Simulation summary

We ran r2SCAN on Al on a Si site at the Si-terminated NiSi2(111)/Ti-terminated TiN(111) coincidence interface (solute coverage 1 atom per 0.88 nm², 7:12 coincidence cell, 10.9° rotation, TiN strained -2.8% and -2.8%) (remark: not checked against measurements; an idealized interface, with no sites tried inside the TiN; the conductor would break within itself first) and found that its free-surface segregation energy from a substitutional site in bulk NiSi2 (negative if bound) (solute on the NiSi2 fracture surface) is 0.34 eV.